Computed values

When heavily doped InGaZnO4 (R3m) in which 1.4×10²¹ tungsten atoms per cm³ replace 11.1% of the gallium atoms (crystalline, separate Ga and Zn layers, periodic dopants (q = 0, site sym. m), undoped r2SCAN cell, w/o SOC) is calculated with DFT (r2SCAN) (remark: not checked against measurements; another form is close in energy, and other methods may prefer it), the Fermi energy measured from the bottom of the conduction band for rigid filling of the undoped host bands with as many electrons is 1.338 eV and the DOS(EF) of the pristine host under equivalent rigid-band electron doping is 2.1e+21 per eV per cm³.
When one CO molecule in amorphous SiOCN with 11 at.% H (Si40O40N18C10H14 model) (at one cell's bottleneck, in a ring of 8 Si, 1 C, 2 N and 5 O atoms, centred 2.18 Å from the nearest atom of the undisturbed glass, closest contact C to H 2.36 Å) is calculated with r2SCAN on r2SCAN+rVV10 geometries (remark: not checked against measurements; the glass is a bond-switching model; for the intact gas, which may also react with the glass), the activation energy of permeability (peak of the lowest-barrier path across the glass, gas-phase reference) is 0.46 eV and the bottleneck energy of the easiest diffusion path through the glass, relative to the most stable site is 0.53 eV.
When the aqueous cleavage of the In-O bond of In(OH)2(H2O)-OSn(OH)3 (a cluster model of an oxide of In, Ga, Zn or Sn, such as IGZO or ITO) by HF2⁻ (pathway with the entering group first bound to the metal, at 1 M etchant with 3 more explicit waters) is calculated with PBE0-D3(BJ)/SMD//B3LYP-D4 (remark: this method missed its lab check; in ωB97M-V/SMD it lies below a neighboring minimum, so is no barrier from that side; includes the metal's uptake of water; the metal may hold too few waters; forms with a further bridge, which can be much lower, were left out), the ΔG‡ for In-O bond cleavage via TS3 measured from the separated reactants at 25 °C is -61.8 kJ mol⁻¹.
We ran PBEsol on rescaled r2SCAN geometries on F bound to the Al vacancy in TiAlN2 (I4_1/amd) (remark: not checked against measurements; the lone vacancy reconstructs, with one Ti atom moved from its own site to a site of Al) and found that its log10 of the vacancy concentration per host atom required to trap 50% of the F at 100 °C is -15.6, its log10 of the vacancy concentration per host atom required to trap 50% of the F at 400 °C is -8.7 and its log10 of the vacancy concentration per host atom required to trap 50% of the F at 800 °C is -5.5.
We ran RPBE//rev-vdW-DF2 on the reaction Ru(C2H4)Cp(CO)2* → RuCp(CO)2* + C2H4* on Ru(10-11) (remark: this method puts whole depositions too far uphill; a ligand is bound by another atom than usual) and found that its reaction energy E_rxn, non-interacting separate adsorbates is -0.22 eV.
When the band of the Si-H stretch of SiH2 bonded to two Si (the lower in wavenumber of 2 such; one mode per cell) at the reacting site before the step Cl* + H* → HCl(g) (with both atoms from the first of two neighbouring top atoms that aren't dimerised (SiH-Cl and SiH-H); each site atom also has an outer H) on otherwise H-covered Si(001)-2×1 (2.4 nm² cell) is calculated with DFT (PBEsol) (remark: not checked against measurements), the absolute IR intensity A per cell (E-field perpendicular to the surface) is 2.9 km/mol.
We ran r2SCAN ΔSCF on r2SCAN+rVV10 geometries on an N atom (bonded to H and 2 C, and to Ru of the surface) of intact adsorbed HNEt2 on pristine RuAl (110) facet (adsorption density 1.00 nm⁻²) (remark: its lab check passed, but had no case like this) and found that its N 1s binding energy (referenced to the Fermi level, calibrated to one measured line) is 400.05 eV.
When an O atom (bonded to 4 Ga; 3.39 Å from the defect) at interstitial H (charge +1; as a hydroxyl; nearest metals Ga at 2.5 Å, Ga at 2.7 Å, Ga at 2.8 Å, Ga at 2.8 Å and Ga at 2.8 Å) in amorphous Ga2O3 (a-Ga2O3) is calculated with DFT (r2SCAN) (remark: such values missed their lab check; a learned potential made the glass), the C_Q(¹⁷O) is 2.79 MHz and the EFG asymmetry parameter η is 0.64.
We ran PBE0-D3(BJ)//ωB97X-D3(BJ) on the gas-phase dissociative electron attachment e⁻ + Rh(CO)(PMe3) → Rh(PMe3)⁻ + CO (remark: not checked against measurements) and found that its thermochemical threshold Eth(0 K) is 1.68 eV.
We ran transition-state theory on RPBE//r2SCAN+rVV10 on the etch step *Al + *NH2 + HF(g) → *Al-F + NH3(g) (HF turning NH2 into NH3) on AlN(0001) with NH2 and NH3 coadsorbed on first-layer Al at fractional coverages of 0.75 and 0.25, respectively (simulation cell of 1.00 nm²) (remark: not checked against measurements; a higher saddle may lie on the way; the polar slab has an unscreened field; the saddle covers only a later part of the step) and found that its log10 of the rate of passage through the TS in s⁻¹ per free site from the gas-phase reactant at 1 Torr and 25 °C is -25.6, its log10 of the rate of passage through the TS in s⁻¹ per free site from the gas-phase reactant at 1 Torr and 250 °C is -13.9, its log10 of the rate of passage through the TS in s⁻¹ per free site from the gas-phase reactant at 1 Torr and 600 °C is -7.7, its log10 of the first-order rate constant (s⁻¹) for crossing the barrier from the path's starting structure at 25 °C is -22.0, its log10 of the first-order rate constant (s⁻¹) for crossing the barrier from the path's starting structure at 250 °C is -7.2 and its log10 of the first-order rate constant (s⁻¹) for crossing the barrier from the path's starting structure at 600 °C is 0.7.
We ran r2SCAN+rVV10 on a Cl atom (bonded to Si, and to Al of the surface) of intact adsorbed SiMe3Cl on F-terminated amorphous Al2O3 (7.2 F nm⁻²) (adsorption density 0.90 nm⁻²) (remark: one small patch, and a learned potential made the glass; the surface is metastable, as it has a lower form) and found that its Cl–Si bond length is 2.18 Å, its Cl–Al bond length to the surface is 2.46 Å and its z coordinate relative to the highest non-hydrogen atom of the slab without adsorbate is 0.6 Å.
When Si (Fd-3m) with Ga on 1.56% of the Si sites (7.7×10²⁰ cm⁻³) (periodic array of neutral dopants, at the undoped r2SCAN lattice, no spin-orbit coupling) is calculated with DFT (r2SCAN) (remark: not checked against measurements), the number of mobile holes per impurity atom is 1.
When the band of the bend of OH bonded to three Zn (mixed with the wag of OH2 bonded to Zn; the lower in wavenumber of 2 such; 4 modes per cell) on hydroxylated wurtzite ZnO(10-10), with 3.0 terminal OH, 3.0 bridging OH and 3.0 H2O per nm² (1.3 nm² cell) is calculated with r2SCAN+rVV10 (remark: such values missed their lab check in r2SCAN+rVV10), the intensity-weighted band center in the harmonic approximation is 1012 cm⁻¹ and the harmonic frequency ω of the deuterated analog (D for H) is 741 cm⁻¹.
We ran ωB97X-D3(BJ) on gaseous GaMe2(OPh) (name: dimethyl(phenoxo)gallium) and found that its center–ligand internuclear distance R(Ga–C) is 1.950 Å, its Ga–O distance is 1.819 Å, its ∠C–Ga–C is 134 °, its smallest C–Ga–O bond angle is 111 ° and its largest ∠C–Ga–O is 116 °.
When polar orthorhombic (Pca21) ZrO2 with Ce on 12.5% of the cation sites, with the dopants filling adjacent cation planes in turn, normal to the polar phase's a axis (stress-free, Zr28Ce4O64 cell, uniform polarization reversal through the tetragonal structure) is calculated with r2SCAN+rVV10 (remark: this method missed its lab check; real films switch at far lower fields), the intrinsic coercive field from the maximum slope of the switching path, forward is 7.3 MV/cm and the intrinsic coercive field from the maximum slope of the switching path, backward is 7.4 MV/cm.
When an O vacancy holding one H in amorphous In-Ga-Zn oxide (In:Ga:Zn = 2:1:1) (charge 0, with H bonded to Ga at 1.70 Å, In at 2.04 Å, and 2.54 Å from the nearest O) is calculated with DFT (r2SCAN) (remark: a learned potential made the glass), the Bader charge on H is -0.44 e.
When the elementary step TaCl2(ads) + H(ads) → TaCl(ads) + HCl(ads) on the Si-terminated (10-12) surface of TaSi2 is calculated with rev-vdW-DF2 (remark: this method missed its lab check), the activation energy relative to the separately adsorbed reactants is 1.54 eV.
When O-atom loss on electron ionization of gaseous NiO2 (products: NiO⁺ + O + 2 e⁻) is calculated with B2GP-PLYP-D3(BJ)//ωB97X-D3(BJ) (remark: not checked against measurements; a ground state's spin is unsure), the thermochemical threshold Eth(0 K) is 11.59 eV.
We ran harmonic transition-state theory on RPBE//rev-vdW-DF2 on the step in which adsorbed CH2CHCH(CH2)O and adsorbed O react to give adsorbed CH2CH(O)CHCH and adsorbed OH on Mo(110) and found that its lg(kf/s⁻¹) at 200 °C, site-normalised, unit coverages is 1.1, its lg(kf/s⁻¹) at 300 °C, site-normalised, unit coverages is 3.2, its lg(kf/s⁻¹) at 400 °C, site-normalised, unit coverages is 4.7 and its 300 °C reverse rate constant per site at unit coverages, log10(k/s⁻¹) is 7.4.
When a freestanding (001)-oriented ZrO2 thin film 2 cation layers thick, cut from the ferroelectric orthorhombic Pca2_1 phase (P along c, adsorption of 1 OH⁻ on the P+ surface and 1 H⁺ on the P− surface per 27 Å²) is calculated with r2SCAN+rVV10 (remark: not checked against measurements; it may have no barrier to the lower form; sensitive to the arrangement of H; only metastable; the k-mesh can miss a band edge), the bulk-based EA of the positively polarized surface is 2.53 eV and the bulk-based EA of the negatively polarized surface is 2.24 eV.
We ran scalar-relativistic ωB97M-V on the krypton–mercury neutral-atom pair in isolation (state: lowest found, energy reference: free atoms) (remark: not checked against measurements) and found that its pair interaction energy at an interatomic distance of 0.8 Å is 650.4 eV, its pair interaction energy at an interatomic distance of 0.9 Å is 402.0 eV, its pair interaction energy at an interatomic distance of 1 Å is 252.6 eV, its pair interaction energy at an interatomic distance of 1.1 Å is 162.3 eV, its pair interaction energy at an interatomic distance of 1.2 Å is 106.7 eV and its pair interaction energy at an interatomic distance of 1.3 Å is 71.57 eV.
When an unsupported (-111) nanosheet comprising 5 cationic layers of m-HfO2 (P21/c) (H2O coverage of 3 per 44 Å² on each side) is calculated with r2SCAN+rVV10 (remark: this method missed its lab check), the surface energy γ (mean of both faces, relative to the crystal and free H2O at 0 K) is -0.07 J m-2 and the mean H2O uptake energy per molecule, relative to the adsorbate-free film (negative if downhill) is -1.426 eV.
We ran DFT (r2SCAN) on cleavage along a (111) plane doped with Bi at Cu sites in copper (Fm-3m) (Bi coverage 4.52 atoms nm⁻² or 1 per 4 primitive 1×1 cells, no net cell charge, cleavage through a 2.06 Å interlayer gap) (remark: the guests by themselves already part the crystal) and found that its normal traction Tn at rigid opening δ = 2.2 Å is 1.42 GPa.
When interstitial O in amorphous In-Zn oxide (In:Zn = 5:1) (at a site where it rests at charge 0 as a peroxide ion, with O bonded to Zn at 2.05 Å, In at 2.30 Å, In at 2.37 Å, and O bonded to In at 2.12 Å, In at 2.23 Å, In at 2.39 Å) is calculated with hybrid DFT (HSE06) (remark: a learned potential made the glass; not checked against measurements, and a related check on crystals missed; one site in one model), the (0/2-) level relative to the valence band maximum is 1.38 eV.
When Al(C2H5)3I* → Al(C2H5)3* + I* on the Al-terminated θ-CuAl2(001) surface is calculated with harmonic transition-state theory on rev-vdW-DF2 (remark: this method missed its lab check on barriers; only an estimate, as no saddle converged), the log10 k_fwd (s⁻¹) at 200 °C is 7.7, the log10 k_fwd (s⁻¹) at 300 °C is 8.5, the log10 k_fwd (s⁻¹) at 400 °C is 9.1 and the 300 °C reverse rate constant per site at unit coverages, log10(k/s⁻¹) is 7.4.
When one O atom on free-standing monolayer 1H-MoS2 with O in place of one S of the upper face is calculated with HSE06-D3(BJ) on r2SCAN+rVV10 geometries (remark: r2SCAN+rVV10 missed the one such barrier measured; bonds of the sheet break open; changing places with one of the sheet's atoms may be far easier; partly strain, at r2SCAN+rVV10's lattice constant), the energy at the translocation transition state referenced to the gas-phase atom is 0.77 eV, the energy relative to ½ O2 (at the transition state for passing through) is 3.45 eV and the energy relative to an adatom on the pristine sheet (at the transition state for passing through) is 3.98 eV.
When the oxygen–neon neutral-atom pair in isolation (spin-polarized (unrestricted), lowest state found) is calculated with scalar-relativistic r2SCAN, the net unpaired electron count at an internuclear distance of 2.2 Å is 2, the net unpaired electron count at an internuclear distance of 2.4 Å is 2 and the net unpaired electron count at an internuclear distance of 2.6 Å is 2.
When the I3 (T2) stacking fault on (0001) in CdSe (P63mc) is calculated with LDA on r2SCAN geometries (remark: not checked against measurements), the planar fault energy is -6.1 mJ/m².
When Ga_Ge at the (111) extrinsic stacking fault in germanium (Fd-3m) (q = 0, including its carrier, as in heavily doped material) is calculated with HSE06 on r2SCAN geometries (VASP) (remark: not checked against measurements; the cell has little or no gap), the ΔE_seg (site adjacent to the fault plane, nearest position, negative = segregation favored) is -0.018 eV and the E_seg at the most stable site near the fault, negative for binding is -0.023 eV.
We ran DFT (r2SCAN) on an O atom (bonded to 1 Ga and 2 Zn; to 1 Ga and 3 Zn without the defect; 2.83 Å from the defect) at interstitial H (charge -1; as H on metal; nearest metals Ga at 1.6 Å, Zn at 1.8 Å, Zn at 2.9 Å, Ga at 3.1 Å and Zn at 3.5 Å) in amorphous InGaZnO4 (remark: not checked against measurements; a learned potential made the glass; usually not the lowest form at this charge; includes a lasting rearrangement of the glass; without the cell's charged background, about 0.2 eV higher per unit of positive charge; with the core hole its sign may differ) and found that its O 1s XPS binding energy shift (initial-state approximation) referenced to the mean of all O sites in the defect-free film is -0.34 eV and its defect-induced initial-state shift in the O 1s binding energy of the same atom is -0.52 eV.
We ran r2SCAN+rVV10 on HNEt2 adsorbed on bare NiSi(010), in the setting Pnma, whose b is the shortest axis (0.89 intact molecules per nm²) (remark: the thin slab distorts; the surface is metastable, as it has a lower form) and found that its Q_Bader(adsorbate), net is -0.07 e and its ΔΦ is -1.21 eV.
We ran RPBE + transition-state theory with r2SCAN vibrations on rhodium silicide (Pnma) (at stoichiometry) (remark: the same calculation in r2SCAN missed its lab check on diffusion in compounds; a lower path may exist) and found that its activation energy for net-transport (not tracer) diffusion of Rh along the b axis at 300 °C is 3.88 eV, its log10 of the mass-transport (non-tracer) diffusion coefficient of Rh along the b axis in cm²/s at 100 °C is -52.0, its log10 of the mass-transport (non-tracer) diffusion coefficient of Rh along the b axis in cm²/s at 300 °C is -33.7 and its log10 of the mass-transport (non-tracer) diffusion coefficient of Rh along the b axis in cm²/s at 400 °C is -28.6.